Simulation summary

O(ads) on bare Ta(110), atomic adsorption, surface coverage 0.81 /nm² by r2SCAN+rVV10 -> deformation energy of the surface 0.25 eV, interaction energy of the deformed adsorbate and surface -8.50 eV, nonlocal dispersion term of the adsorption energy -0.09 eV, zero-point energy change on adsorption 0.08 eV, highest harmonic wavenumber of the adsorbate 478 cm-1
silicon (100) surface in the 2×1 reconstruction with one iodine atom at each end of every dimer, etch step (*Si)2(*SiI)SiI + HI(g) → (*Si)(*SiI)SiI2 + *SiH (HI breaking the Si-Si back bond), 1.18 nm² surface cell by transition-state theory on HSE06-D3(BJ)//r2SCAN+rVV10 with a ωB97M-V cluster correction (remark: r2SCAN+rVV10 missed its lab check on barriers; a lower path may exist; includes the strain of a crowded layer) -> log10 of the rate of crossing the barrier in s⁻¹ (from the gas at 1 Torr, per free site, 25 °C) -45.0, log10 of the rate of crossing the barrier in s⁻¹ (from the gas at 1 Torr, per free site, 250 °C) -24.6, log10 of the rate of crossing the barrier in s⁻¹ (from the gas at 1 Torr, per free site, 600 °C) -13.7, log10 of the rate constant of crossing the barrier in s⁻¹ (from the adsorbed state, 25 °C) -39.0, log10 of the rate constant of crossing the barrier in s⁻¹ (from the adsorbed state, 250 °C) -17.2, log10 of the rate constant of crossing the barrier in s⁻¹ (from the adsorbed state, 600 °C) -5.7
SiBr4/HfSi(210) adsorption system (Si-terminated surface, crystal axes chosen so that b < c < a) by RPBE//rev-vdW-DF2 (remark: the same calculation in rev-vdW-DF2 missed its lab check) -> adsorption energy (negative if bound) 0.11 eV, formation energy (against HBr(g), SiH4(g) and H2(g)) -2.52 eV
wz-GaN:Mg,Mo with 12.5% Mg and 4.17% Mo as percentages of all cation sites, σ = 0, monodomain, single SQS configuration, Ga40Mg6Mo2N48 by r2SCAN+rVV10 (remark: not checked against measurements) -> elastic constant C11 320 GPa, elastic constant C12 129 GPa, elastic constant C13 98 GPa, elastic constant C33 326 GPa, elastic constant C44 85 GPa
gaseous Ru(O2CH)3, name: tris(formato)ruthenium by ωB97X-D3(BJ) -> Ru-O distance (center to ligand) 2.069 Å, smallest O-Ru-O angle 63 degrees, largest O-Ru-O angle 167 degrees
amorphous InGaZnO4 of low density (5.24 g/cm³), O atom (bonded to 3 In; 3.31 Å from the defect) at interstitial H (charge -1; as a hydroxyl; nearest metals Ga at 2.5 Å, In at 2.6 Å, In at 2.9 Å, Ga at 2.9 Å and In at 3.0 Å) by LAK on r2SCAN geometries (remark: such values missed their lab check; a learned potential made the glass; metals trap two of the electrons, and in HSE06 such forms are almost never as stable as charge +1; includes a lasting rearrangement of the glass) -> quadrupole coupling C_Q of ¹⁷O 5.43 MHz
Ru(CO)2 + PH3 dissociation channel of the isolated Ru(CO)2(PH3) molecule by r2SCAN-D4//ωB97X-D3(BJ) (remark: not checked against measurements) -> bond dissociation energy at 0 K 1.44 eV
(2×1) phase of H-covered Si(001), reaction Cl(g) + H* → HCl(g) (abstraction by a radical) at a surface Ge atom next to Si, 2.36 nm² surface cell by r2SCAN+rVV10 (remark: this method missed its lab check on barriers; no saddle was found) -> activation barrier (from the start of the path) 0.00 eV, overall barrier (largest rise from any state to a later one, desorption included) 0.22 eV
HfZrO4 (Pc, monoclinic), V_{O}–V_{O} complex, polar orthorhombic phase, Hf and Zr in alternate (001) planes, charge -1, spin 1/2, on the O site with 2 Hf and 2 Zr at a mean 2.19 Å and the O site with 2 Hf and 2 Zr at a mean 2.19 Å, about C1 symmetry, nucleus: Zr with 6 O at 2.09 to 2.33 Å, 3.44 Å from the atom with the most spin by HSE06 (remark: not checked against measurements; this charge is never the stable one) -> quadrupole coupling eQVzz/h of ⁹¹Zr -21.5 MHz, field-gradient asymmetry η 0.36
180° wall between polar domains on the (11-20) plane of wurtzite Al0.417In0.583N, inversion domain boundary of armchair type, one random atomic arrangement on 240 sites, no configurational averaging by PBEsol on r2SCAN+rVV10 geometries (remark: not checked against measurements) -> wall energy 271 mJ/m², mean barrier for the wall to move one step, held flat 265 mJ/m²
MgAg2In (Fm-3m, cubic) by r2SCAN (remark: not checked against measurements; the lattice has imaginary phonons at 295 K in one or more functionals) -> product ρλ of resistivity and mean free path (constant mean free path) 12.1 ×10⁻¹⁶ Ω m²
gas-phase reaction InMe2(NiPr2) → InHMe2 + iPrN=CMe2 by PBE0-D3(BJ) (remark: not checked against measurements) -> activation enthalpy at 298 K (one step) 115.7 kJ/mol, activation entropy at 298 K and 1 bar (one step) -14 J/(mol K)
interstitial O at the coincidence interface of NiAl(110) with Ru(0001), one solute atom per 0.93 nm², matched at 8:15 surface cells, rotated by 30°, Ru strained by -0.2% and -2.2% by r2SCAN (remark: not checked against measurements; an idealized interface, with no sites tried inside the Ru; the conductor would break within itself first) -> free-surface segregation energy from an interstitial site in bulk NiAl (negative if bound) (solute on the Ru fracture surface) -2.48 eV
gaseous ReO2, name: rhenium dioxide by ωB97M-V//ωB97X-D3(BJ) (remark: not checked against measurements) -> vertical electron affinity 2.59 eV, adiabatic electron affinity 2.61 eV, anion vertical detachment energy 2.67 eV
bare Cu(111) slab, I atom (bonded to C, and to 2 Cu of the surface) of intact adsorbed CH3I, at a coverage of 1.14/nm² by PBEsol ΔSCF on r2SCAN+rVV10 geometries (remark: not checked against measurements) -> core-level I 3d5/2 binding-energy shift (relative to I bonded to C in gaseous CH3I, after adding the adsorbate-free surface's work function) -1.32 eV
GaEt3 adsorbed on β-Si3N4(0001) with 6.0 NH2 and 6.0 NH per nm², coverage 0.67 per nm², intact by ωB97M-V//r2SCAN+rVV10 (remark: not checked against measurements) -> adsorption energy (negative if bound) -1.22 eV
two-atom system of uncharged Be and Hg in free space, lowest electronic state found, relative to the separated-atom limit by scalar-relativistic PBE0 (remark: not checked against measurements) -> interaction energy (0.45 Å apart) 722.2 eV, interaction energy (0.5 Å apart) 533.8 eV, interaction energy (0.6 Å apart) 310.2 eV, interaction energy (0.7 Å apart) 190.1 eV, interaction energy (0.8 Å apart) 118.0 eV, interaction energy (0.9 Å apart) 74.07 eV
two-atom system of uncharged Ca and Fe in free space, lowest state identified, atoms colliding head-on, vs. initial relative kinetic energy by scalar-relativistic LDA (remark: not checked against measurements) -> distance of closest approach (at 1000 eV) 0.4973 Å, distance of closest approach (at 3000 eV) 0.3324 Å
Mo(CO)2* → Mo(CO)* + CO* on Mo(110) by harmonic transition-state theory on rev-vdW-DF2 (remark: this method missed its lab check on barriers; an earlier saddle may be higher; the saddle is mainly another motion than the bond's breaking) -> log10 of the forward rate constant in s⁻¹ (200 °C) 8.6, log10 of the forward rate constant in s⁻¹ (300 °C) 9.3, log10 of the forward rate constant in s⁻¹ (400 °C) 9.9, log10 of the backward rate constant in s⁻¹ (300 °C, per site at unit coverages) 12.7
two-atom system of uncharged Cs and Hg in free space, lowest electronic state found, relative to the separated-atom limit by scalar-relativistic ωB97M-V (remark: not checked against measurements) -> interaction energy (0.4 Å apart) 9220.0 eV, interaction energy (0.45 Å apart) 6469.3 eV, interaction energy (0.5 Å apart) 4697.7 eV, interaction energy (0.6 Å apart) 2632.6 eV, interaction energy (0.7 Å apart) 1530.6 eV, interaction energy (0.8 Å apart) 935.0 eV
amorphous GaZnO_x (Ga/Zn = 1/5), nearest metal to an H on metal at an O vacancy holding one H (charge +1) by HSE06 on r2SCAN geometries (remark: such values missed their lab check; a learned potential made the glass; some sites include a lasting rearrangement of the glass) -> size of the quadrupole coupling C_Q of ⁶⁷Zn (mean over 4 sites where that is Zn) 15.4 MHz, size of the quadrupole coupling C_Q of ⁶⁷Zn (lowest of 4 sites where that is Zn) 11.3 MHz, size of the quadrupole coupling C_Q of ⁶⁷Zn (highest of 4 sites where that is Zn) 18.2 MHz, scatter (1σ) of the size of the quadrupole coupling C_Q of ⁶⁷Zn (over 4 sites where that is Zn) 3.0 MHz
the aqueous cleavage of the Si-F bond of Si(OH)F2-F by water (helped by HF), 3 further explicit waters, etchant at 1 mol/L, associative path by ωB97M-V/SMD//B3LYP-D4 (remark: this method missed its lab check; in ωB97M-V/SMD it lies below a neighboring minimum, so is no barrier from that side) -> Gibbs energy of the first transition state relative to the separated reactants (Si-O forms, 25 °C) 30.9 kJ/mol, Gibbs energy of the second transition state relative to the separated reactants (H transfer, 25 °C) 11.6 kJ/mol
α-Al2O3 (R-3c, rhombohedral), Zr_{Al} defect, +1 charge state, excluding phonon scattering by free carriers, isotropic average by HSE06 (partly with r2SCAN force constants) + T-matrix and Boltzmann transport (remark: the same calculation in r2SCAN missed its lab check on dopants that give free carriers; the defect's scattering is probably a little low) -> lattice thermal conductivity at 300 K (1e17 defects/cm³) 37.3 W/(m K), lattice thermal conductivity at 300 K (1e18 defects/cm³) 37.1 W/(m K), lattice thermal conductivity at 300 K (1e19 defects/cm³) 35.5 W/(m K), lattice thermal conductivity at 300 K (1e20 defects/cm³) 27.7 W/(m K), lattice thermal conductivity at 300 K (1e21 defects/cm³) 14.0 W/(m K)
direct dissociation of CI* to adsorbed C and adsorbed I over Ru(0001) by r2SCAN+rVV10//rev-vdW-DF2 (remark: not checked against measurements) -> reaction energy (each species adsorbed separately) -2.15 eV
WSi2 (I4/mmm), B trapped at a vacancy of W, B next to 4 Si and 3 W by RPBE on rescaled r2SCAN geometries (remark: not checked against measurements) -> binding energy of interstitial B to the vacancy (positive if they attract, without zero-point energy) 0.81 eV, binding energy of interstitial B to the vacancy (positive if they attract, with zero-point energy from r2SCAN) 0.81 eV
B1 MgO, N_{O} defect, defect charge +1, spin moment 2 μ_B, concentration 1·10²⁰ cm⁻³, neglecting scattering by free electrons and holes by HSE06 (partly with r2SCAN force constants) + T-matrix and Boltzmann transport (remark: the same calculation in r2SCAN missed its lab check on dopants that give free carriers; the defect's scattering is probably a little low; leaves out scattering by the defect's spin or reorientation) -> lattice thermal conductivity at 200 K 59.9 W/(m K), lattice thermal conductivity at 400 K 32.1 W/(m K), lattice thermal conductivity at 600 K 21.3 W/(m K)
gas-phase dissociative electron attachment e⁻ + SiI(OMe) → SiI⁻ + OCH3 by ωB97M-V//ωB97X-D3(BJ) (remark: not checked against measurements) -> thermochemical threshold energy at 0 K 3.29 eV
amorphous HfO2 surface with an OH density of 6.7 nm⁻², reaction O-H* + Hf(NMe2)4 → O-Hf(NMe2)3* + HNMe2 (Hf(NMe2)4 = tetrakis(dimethylamido)hafnium) at a full inhibitor layer of benzenethiol (bound by PhSH + OH* → C6H5S* + H2O; 4.2 per nm²), less one molecule per cell,, cell footprint 1.19 nm², gas pressure set to 10 Pa by transition-state theory on rev-vdW-DF2//r2SCAN+rVV10 (remark: not checked against measurements; a surface atom is drawn up, over an unknown barrier; from a constrained structure, not a true saddle; one patch of a glass that a learned potential made; with estimated vibrations) -> log10 of the rate constant of the reaction from the adsorbed state in s⁻¹ (250 °C) -4.9
Co(0001) with an adatom, reaction CoCl2(CO)2* → CoCl2(CO)2(g) at the added Co atom (originally bonded to 3 Co), 1.31 nm² cell by RPBE//r2SCAN+rVV10 (remark: not checked against measurements; a state may be metastable; another spin state is close in energy) -> desorption energy of the etch product 1.98 eV
gas-phase ion-pair formation e⁻ + CoCp(CO)(NH3) → CoCp(NH3)⁻ (as loosely held pieces) + CO⁺ + e⁻ by B2GP-PLYP-D3(BJ)//ωB97X-D3(BJ) (remark: not checked against measurements; the double hybrid and the other functionals disagree; a ground state's spin is unsure; spin-contaminated; a structure keeps a stray imaginary mode) -> thermochemical threshold energy at 0 K 15.08 eV
the 180° domain wall on (21-30) in wurtzite Ga0.500Sc0.500N, an IDB* with a kink every 2½ cells, whose step moves those kinks, one random arrangement of 216 sites by r2SCAN+rVV10 (remark: not checked against measurements) -> wall energy 201 mJ/m²
a-InGaZnO (In:Ga:Zn = 1:1:2), In atom (neighbours O at 2.13, 2.13, 2.16, 2.17 and 2.21 Å; nearest metal Zn at 2.95 Å; 6.56 Å from the defect) at an O vacancy holding one H (charge 0; as H on metal; the missing O was bonded to 1 In and 2 Zn; nearest metals Zn at 1.8 Å, Zn at 2.2 Å, Zn at 2.8 Å, In at 3.0 Å and Zn at 3.3 Å) by r2SCAN (remark: a learned potential made the glass; it may ionize in a larger cell; this form is never the stable one in HSE06) -> net s spin on the atom (in its PAW sphere) 0.005 electrons, net p spin on the atom (in its PAW sphere) 0.000 electrons, net d spin on the atom (in its PAW sphere) 0.001 electrons